Computed values

r2SCAN meta-GGA run on monoclinic HfO2 [P21/c, monoclinic], interstitial potassium (K_i), at the energy minimum of the migration path (remark: a rival form or path lies close; not checked against measurements) finished: V_rel (q = +1, E_F = VBM) = 14.7 Å^3, Ω_rel for q = +1 with E_F at the conduction-band minimum = 15.5 Å^3
PBE0-D3(BJ) run on gas-phase reaction WCl2(OiPr)4 → WCl2(OiPr)3 + OiPr finished: d(W-O) to the leaving ligand in the reactant = 1.848 Å, cumulative Wiberg-Mayer bond order of the leaving ligand to the remaining fragment = 1.01, relaxed stretching force constant of the bond being broken = 412 N/m, Bader charge of the leaving ligand in the reactant = -0.46 e, D_e (frozen fragment geometries) = 445 kJ/mol
DFT (PBEsol) run on otherwise H-covered Si(001)-2×1, band of the symmetric B-H stretch of BH2 bonded to Ge and Si (one mode per cell) at the reacting site after the step BH3(g) → BH2* + H* (at the two atoms of one dimer (bare Si and bare Ge)), 2.4 nm² cell (remark: the product may have lower forms) finished: harmonic vibrational frequency = 2425 cm^-1
RPBE on r2SCAN+rVV10 geometries run on metal–ferroelectric–metal stack (P4mm BaTiO3 (001) film, RhAl (001) electrodes with Rh termination, short-circuited), 17 cation layers, BaO-terminated, CsCl-type RhAl strained to match the film, abrupt interfaces, single domain (remark: not checked against measurements; the electrode is strained by up to 5.7%) finished: E_z in the film (+z along the out-of-plane polarization) = 0.2 MV/cm
LAK on r2SCAN geometries run on ZnO (space group P63mc) doped with 2.6×10²¹ cm⁻³ Sn (6.25% of the Zn sublattice), regularly spaced neutral dopants, constrained to the pristine r2SCAN cell, no SO coupling (remark: not checked against measurements; the conduction band edge is ill-defined) finished: energy shift on doping of the lowest component of the split conduction band minimum = -0.983 eV, spectral weight (split conduction band edge, lowest level) = 65 %, change in energy on doping of the second-lowest level arising from the conduction band edge splitting = 1.332 eV, fraction of conduction-band-edge spectral weight in the second lowest of the split levels = 30 %
PBEsol + Boltzmann transport with a constant mean free path run on Cu2Si2Sr [I4/mmm, tetragonal], relaxed using the r2SCAN functional (remark: the same calculation in r2SCAN missed its lab check) finished: effective carrier density derived from the magnitude of the averaged Hall coefficient at 295 K = 17.6 ×10²² cm⁻³, Hall-effect mobility at 295 K per nm of carrier mean free path = 0.285 cm2/V·s
r2SCAN+rVV10 run on a-Si3N4 with 4.3 NH2/nm² and 4.3 NH/nm², reaction [C11H19O2]* + Hf(NMe2)4 → NMe2* + [C11H19O2]Hf(NMe2)3 (Hf(NMe2)4 = tetrakis(dimethylamido)hafnium) at a full inhibitor layer of 2,2,6,6-tetramethyl-3,5-heptanedione (enol) (bound by Hthd + NH2* → C11H19O2* + NH3; 1.7 per nm²), cell footprint 1.16 nm² (remark: not checked against measurements; from a constrained structure, not a true saddle; its edge-sharing tetrahedra may be unusually reactive; one patch of a glass that a learned potential made; the slab has a lower form) finished: saddle-point energy relative to the isolated reactants = 6.31 eV, surface reaction barrier starting from the adsorbed state = 7.00 eV
HSE06 on r2SCAN geometries run on an extra Ge atom in fluorosilicate glass (SiOF) with 7% F, Fermi level at mid-gap (remark: not checked against measurements; the glass is a bond-switching model; no lower charge was tried) finished: charge state with the lowest formation energy = 1 e
B2GP-PLYP-D3(BJ)//ωB97X-D3(BJ) run on gaseous CClI2, name: chlorodiiodomethyl radical finished: adiabatic ionization energy (AIE) = 7.53 eV
DFT (PBEsol) run on CoSi [P213], randomly placed C atoms on Si sites, 12.0 per 100 lattice sites, or 24% of the Si sites (remark: many defects may have changed form on relaxing; not fully relaxed) finished: d_min(C–C) = 2.46 Å, shortest C–Si distance = 1.96 Å, shortest C–Co distance = 1.80 Å, d_min(Si–Si) = 2.53 Å, shortest Si–Co distance = 2.14 Å, d_min(Co–Co) = 2.33 Å
RPBE run on substitutional Ru on W sites at the (112)[1-10] symmetric tilt grain boundary of C11b-WSi2, A = 0.82 nm² per solute (remark: not checked against measurements) finished: free-surface minus interface segregation energy per solute atom (Rice-Wang, negative = embrittling), with the most stable site on either fracture surface = -0.98 eV
r2SCAN+rVV10//rev-vdW-DF2 run on the reaction Ru(CH3C(CH)CHC(CH2)CH3)* → Ru* + CH3C(CH)CHC(CH2)CH3* on Ru(10-15) (remark: the same calculation in rev-vdW-DF2 missed its lab check; the barrier may be far too high, as the path may not begin at the reactant's lowest pose) finished: intrinsic activation energy of the surface step, from the adsorbed reactant = 1.56 eV
r2SCAN ΔSCF on HSE06+D3(BJ) geometries run on monolayer WSe2 capped with amorphous HfO2, O atom (bonded to 2 Hf at 1.94 to 1.98 Å with an angle of 109°; 3.0 Å from the defect's centre; 1.2 Å into the amorphous HfO2 from the interface) at an O dangling bond (backed by one Hf) with F in place of the O (charge 0; 1.3 Å into the amorphous HfO2 from the interface) in a stack (remark: atoms' shifts narrowly missed their lab check; one small model of the interface) finished: oxygen 1s binding energy minus its average over the interior of the amorphous HfO2 lacking the defect = -0.86 eV
scalar-relativistic r2SCAN run on an isolated pair of neutral Zn and Ag atoms, lowest electronic state found, spin-unrestricted finished: ⟨S^2⟩ at 1.3 Å separation = 0.76, ⟨S^2⟩ at 1.4 Å separation = 0.76, ⟨S^2⟩ at 1.5 Å separation = 0.76, ⟨S^2⟩ at 1.6 Å separation = 0.76, ⟨S^2⟩ at 1.8 Å separation = 0.76, ⟨S^2⟩ at 2 Å separation = 0.77
scalar-relativistic LDA run on Pd + I system (two neutral atoms in free space), lowest-energy electronic solution found, head-on encounter, energy as E_CM (remark: not checked against measurements) finished: internuclear separation at closest approach for E = 1 eV = 1.893 Å, internuclear separation at closest approach for E = 3 eV = 1.822 Å, internuclear separation at closest approach for E = 10 eV = 1.670 Å, internuclear separation at closest approach for E = 30 eV = 1.471 Å, internuclear separation at closest approach for E = 100 eV = 1.217 Å, internuclear separation at closest approach for E = 300 eV = 0.977 Å
DFT (PBEsol) run on GePtZr [Pnma, orthorhombic], DFT-r2SCAN optimised structure, b_0 < a_0 < c_0 (remark: its Fermi surface is small, so slight doping could change this greatly) finished: product of bulk resistivity and electron mean free path for current along a, with constant mean free path = 192 ×10⁻¹⁶ Ω m², ρ₀λ product along b (constant mean free path approximation) = 114 ×10⁻¹⁶ Ω m², ρ₀λ product along c (constant mean free path approximation) = 168 ×10⁻¹⁶ Ω m², resistivity-mean free path product ρλ in the constant-λ approximation (from the orientationally averaged conductivity) = 150 ×10⁻¹⁶ Ω m²
DD-r2SCAN run on HfZrO4 [Pc], vacancy of O, on the O site with 2 Hf + 2 Zr neighbours at a mean 2.19 Å, net spin 1 μB at charge +1 and 0 μB at charge 0, in a metastable form at charge +1 (remark: the host also self-traps holes; such values missed their lab check) finished: emission FWHM at 0 K for hole capture in charge state 0 = 0.49 eV
optB88-vdW//r2SCAN+rVV10 run on Cu2O(100) with 5.6 bridging OH per nm² (a model of copper's native oxide), carrying the product of O-H* + RuO4 → O-RuO3(OH)*, reaction RuO3(OH)* + H2 → (RuO3(OH)·H2)* (with its H-H bond parted), 1.43 nm² cell (remark: not checked against measurements; the precursor's own reaction is doubtful) finished: surface reaction barrier starting from the adsorbed state = 0.49 eV, saddle-point energy relative to the isolated reactants = 0.39 eV, ΔE_rxn (separated reactants → adsorbed products) = -2.13 eV
r2SCAN ΔSCF on r2SCAN+rVV10 geometries run on α-cristobalite SiO2(101) surface with 4.9 single silanol groups per nm², C atom (in C12H34HfN4; bonded to 3 H and C; one of 4 alike) of reacted Hf(NEtMe)4 (turned into C12H34HfN4 (with H2 from the slab, on O)), adsorbate coverage of 0.61 per nm² (remark: not checked against measurements; other products may be lower) finished: C 1s photoelectron peak shift on the binding-energy scale, taking C bonded to 3 H and one C in vapor-phase TEMAH as zero = 0.99 eV, initial-state part of the C 1s shift (relative to C bonded to 3 H and C in gaseous Hf(NEtMe)4) = 1.49 eV, final-state (screening) part of the C 1s shift (relative to C bonded to 3 H and C in gaseous Hf(NEtMe)4) = -0.50 eV
r2SCAN+rVV10 run on clean Ir(111) surface with adsorbed methanol, not dissociated, surface concentration 0.98E14 cm-2 finished: net Bader charge of the adsorbate = 0.09 e, Φ(with adsorbate) − Φ(without adsorbate) = -0.91 eV
ωB97M-V/SMD//B3LYP-D4 with no outer waters run on [PtCl5(OH)]²⁻(aq), geometry: octahedral, multiplicity: 1 finished: minimum platinum–chlorine Wiberg bond index = 0.45, largest Pt–Cl Wiberg bond order = 0.47, Wiberg index W_Pt–OH = 0.48
DFT (PBEsol) run on wurtzite Al0.75Sc0.25N carrying Ti on the cation sublattice at 8.33% site occupancy and C on the anion sublattice at 8.33% site occupancy, fully relaxed, single Al32Sc12Ti4C4N44 SQS finished: static dielectric constant perpendicular to c at fixed strain = 10.74, static dielectric constant along c at fixed strain = 15.88
r2SCAN+rVV10 on r2SCAN geometries run on Rh [Fm-3m], cleavage through a sheet of Al on Rh sites in the (111) plane, 4.0 Al per nm² or 1 per 4 primitive cells of the plane, neutral cell, cut between atomic planes 2.19 Å apart (remark: not checked against measurements) finished: Griffith work of fracture after relaxation (both fracture surfaces together) = 5.21 J m-2
ωB97M-V/SMD//B3LYP-D4 run on the aqueous cleavage of the Si-N bond of Si(NH2)F2-N(SiH3)2 (a cluster model of silicon nitride) by H3PO4, 3 further explicit waters, etchant at 1 mol/L, associative path (remark: this method missed its lab check; in ωB97M-V/SMD it lies below a neighboring minimum, so is no barrier from that side) finished: Gibbs energy ΔG at 25 °C of transition state 2 (2 hydrogen transfers) referenced to infinitely separated reactants = 23.4 kJ/mol
TASK on r2SCAN+rVV10 geometries run on 2H-MoS2 (P63/mmc) with V on 2% of the Mo sites (3.7×10²⁰ cm⁻³), bulk layered crystal, periodic array of neutral dopants, at the undoped r2SCAN+rVV10 lattice, no spin-orbit coupling (remark: the same calculation in HSE06 missed its lab check; the band edge that is followed isn't the host's outermost in this method) finished: calculated change in the gap between the host-like VBM and CBM on doping = -0.035 eV
transition-state theory on RPBE with r2SCAN+rVV10's prefactor run on lone F ad-atom on Ag(111) (remark: the same calculation in r2SCAN+rVV10 missed its lab check on barriers) finished: per-path rate constant for hopping in the lowest-barrier direction at 25 °C = 9.7e+10 s⁻¹
rev-vdW-DF2 on r2SCAN+rVV10 geometries run on one Zn atom on a free-standing graphene membrane with an O-substituted one-ring nanopore (6 C atoms missing, 6 rim atoms replaced by O) (remark: the same calculation in r2SCAN+rVV10 missed its lab check) finished: E_bind at the most favourable binding site, free-atom reference, positive when bound = 0.14 eV, E_TS − E_free atom for penetration through the sheet = 0.40 eV, most favourable site energy, adatom on the perfect sheet taken as zero = -0.01 eV, saddle-point energy for permeation through the sheet, relative to an adatom on the pristine sheet = 0.53 eV
DD-r2SCAN run on cubic diamond (C), substitutional iron dopant (Fe_C), total spin moment of 1 μB in the +1 charge state and 0 μB in the 0 charge state (remark: such values missed their lab check) finished: classical (Franck-Condon) emission energy for radiative electron capture at charge +1 = 5.00 eV, vertical defect-to-conduction-band transition energy, initial charge 0 = 5.14 eV, vertical PL energy, valence band hole captured by the defect at q = 0 = 0.45 eV, optical ionization energy (vertical) for hole detrapping from charge +1 = 0.59 eV
harmonic transition-state theory on rev-vdW-DF2 run on the reaction Al(CH3CH(CH2)CH3)(Cp)* → Al(CH3CH(CH2)CH3)* + (Cp)* on Al-terminated Al3Ti(110) (remark: this method missed its lab check on barriers; the saddle has no imaginary mode on a rigid slab) finished: lg(k_fwd/s⁻¹) at 200 °C = 10.1, lg(k_fwd/s⁻¹) at 300 °C = 10.5, lg(k_fwd/s⁻¹) at 400 °C = 10.8, log10 of the site-normalized backward rate constant in s⁻¹ at unit coverages, 300 °C = 9.2
PBEsol on r2SCAN geometries run on added Na atom in a-Si2N2O, in charge state +1, mean value across supercells (remark: not checked against measurements; a learned potential made the glass; the guest binds to a flaw of the glass in some cells) finished: barrier to diffuse 10 Å from its lowest-energy site = 2.46 eV
HSE06 + Boltzmann transport with a constant mean free path run on Ni4P4Ta5 [I4/m, tetragonal], relaxed using the r2SCAN functional (remark: not checked against measurements) finished: transverse orbital magnetoresistance Δρ/ρ at Bλ = 100 T nm (averaged over three axes) = 2.2 %, transverse orbital magnetoresistance Δρ/ρ at Bλ = 1000 T nm (averaged over three axes) = 53 %, orbital contribution to the longitudinal magnetoresistance at Bλ = 100 T nm, averaged over x, y and z = 0.90 %, orbital contribution to the longitudinal magnetoresistance at Bλ = 1000 T nm, averaged over x, y and z = 20 %
r2SCAN-D4/SMD//B3LYP-D4 run on aqueous cleavage of the Si-O bond of Si(CH2SiH3)(OH)2-OSiH3 (a cluster model of a low-k film or a silane's monolayer) by HF with H3O⁺, explicit solvation by 3 extra waters, 1 molar etchant in preassociated form, associative channel (remark: this method missed its lab check; in ωB97M-V/SMD it lies below a neighboring minimum, so is no barrier from that side) finished: Gibbs energy ΔG of transition state 2 (transfer of hydrogen) relative to the infinitely separated reactants at 25 °C = 27.0 kJ/mol, G(TS4) − G(separated reactants) for H transfer at 25 °C = 43.4 kJ/mol, Gibbs free energy of the fifth transition state (Si–O bond cleavage) relative to the separated reactants at 25 °C = 47.1 kJ/mol